trigonal Hf2TiSe4Te2 in No. 156, +0.8% biaxial strain in the (0001) plane by DFT-LDA → calculated energy gap 0.00 eV
cubic ordered Ba0.5Sr0.5HfO3 in No. 225 by r2SCAN meta-GGA → calculated energy gap 4.25 eV